{"formula": "SrMn₃I₈", "sg": "R3̄m", "xc": "r2SCAN+U+rVV10", "mean Bader basin volume V_Bader of Sr [Å3]": 19.1, "mean Bader basin volume V_Bader of Mn [Å3]": 14.1, "mean Bader basin volume V_Bader of I [Å3]": 47.2}